A strontium-on-calcium substitution (SrCa) in CaLaCo4 in No. 216 (1 in 4) was studied in PBEsol, where its density of electronic states g(E) within roughly 0.4 eV on either side of the Fermi level equals 1.362 states/eV per atom, its spin polarisation in the vicinity of the Fermi level equals -53.29 %, its total magnetization of the cell equals 12.38 μ_B and its largest on-site spin moment equals 0.928 μ_B.
The (110) surface plane of CsO in No. 64 (8.0 Å film) was studied in r2SCAN, where its calculated minimum vertical band gap equals 1.505 eV.
A neutral missing germanium atom (VGe) in Ti3Mo3Ge2Si in No. 157 (27-atom cell, from the pure elements) was studied in HSE06 (remark: doubtful: it includes the strain energy of another functional's geometry), where its ΔE_f equals 3.26 eV.
Within PBEsol, a (101) film of CaCu4Zn2 (about 8 Å thick (on the ordered crystal's own axes), with Mn for the outermost Cu) is found to have a mean nearest-neighbour (NN) spacing of 2.510 angstrom, an out-of-plane distance between the outermost atoms of 6.499 angstrom and a distance from a substituted site to the nearest host atom in the film of 2.581 angstrom.
Within SOGGA, V3Al in P4/mmm (remark: doubtful: it includes the strain energy of another functional's geometry) is found to have an enthalpy of formation of -0.15 eV per atom.
The (100) surface plane of Ni3Cu2Al5 in No. 65 (8.1 Å film) was studied in r2SCAN, where its work function equals 4.77 eV.
Within r2SCAN, the (010) surface of Ti3Ru in Cmcm (17.7 Å film) is found to have a mean nearest-neighbour (NN) spacing of 2.618 angstrom, a slab thickness between the outermost nuclei of 15.48 angstrom and a separation of the closest pair of atoms of 2.554 angstrom.
Within MACE-MPA-0 (machine-learned potential), Co2ZnSi in Fm-3m (remark: without LO-TO splitting) is found to have a highest Γ-point phonon frequency of 263 cm^-1.
A neutral missing sulfur atom (VS) (site 3 of 7) in W3SnS7Se in No. 156 (36-atom cell) was studied in r²SCAN+rVV10 (remark: doubtful: the cells may differ in a second way, such as a distortion that only some of them made, so their differences needn't come from the stated change), where its density of electronic states g(E) within roughly 0.4 eV on either side of the Fermi level equals 0.031 states/eV per atom.
AuSnSb2 in No. 65 was studied in PET-OMat-S (machine-learned potential), where its G_VRH equals 12.39 GPa, its polycrystalline Young's modulus (Hill) equals 34.52 GPa, its isotropic Poisson ratio (VRH) equals 0.393, its polycrystalline longitudinal sound velocity equals 2.845 km s⁻¹, its S-wave velocity of the polycrystalline material equals 1.193 km s⁻¹ and its Debye temperature from elastic constants equals 134.4 K.
Within optB88-vdW, Pt2Pd8Sn in No. 12 is found to have a density of electronic states g(E) within roughly 0.4 eV on either side of the Fermi level of 1.171 states/eV per atom.
Within HSE06, Ta3TiMo2Pt2 in No. 107 is found to have a calculated VBM–CBM gap of 0.00 eV.
The (110) surface plane of Zr4CrZn3 in No. 123 (9.3 Å film) was studied in LDA, where its work function equals 3.62 eV.
Within PBEsol, a zinc-on-silicon substitution (ZnSi) in Hf5Si3 in No. 193 (1 in 12) is found to have a density of electronic states g(E) within roughly 0.4 eV on either side of the Fermi level of 0.488 states/eV per atom.
Within AM05, a neutral palladium self-interstitial (Pd_i) in PtPd3In4 in No. 146 (32-atom cell, from the pure elements) (remark: doubtful: it includes the strain energy of another functional's geometry) is found to have a ΔE_f of 1.87 eV.
KCuF3 in Pm-3m was studied in rVV10, where its density of electronic states g(E) within roughly 0.4 eV on either side of the Fermi level equals 0.337 states/eV per atom.
A neutral interstitial helium atom (He_i) in TiPt6Ga in No. 123 (32-atom cell, from the pure elements) was studied in PBEsol, where its ΔE_f equals 4.14 eV.
Within r2SCAN, the (11-20) surface of RuIr in P-6m2 (5.4 Å film) is found to have a work function of 4.71 eV.
Within HSE06, a silicon-on-aluminum substitution (SiAl) in NiZnAl4 in No. 70 (1 in 16) is found to have a density of electronic states g(E) within roughly 0.4 eV on either side of the Fermi level of 0.239 states/eV per atom.
An antimony-on-silicon substitution (SbSi) in Cd4SiSe6 in No. 9 (1 in 4) was studied in LDA (remark: doubtful: it includes the strain energy of another functional's geometry), where its substitution energy equals 1.99 eV.
A neutral selenium-on-tellurium antisite (SeTe) in TaWSe3Te in No. 44 (24-atom cell) was studied in r²SCAN+rVV10, where its density of electronic states g(E) within roughly 0.4 eV on either side of the Fermi level equals 0.399 states/eV per atom.
An indium-on-aluminum substitution (InAl) (site 3 of 3) in Co5NiAl6 in No. 10 (1 in 18) was studied in MS1, where its density of electronic states g(E) within roughly 0.4 eV on either side of the Fermi level equals 0.507 states/eV per atom.
Within PBEsol, Li2BaSrP2 in No. 12 is found to have a K_0 of 45 GPa.
The (11-20) surface plane of Mg2Zn3S3Te2 in No. 160 (6.1 Å film) was studied in WC, where its CBM depth below vacuum equals 3.01 eV.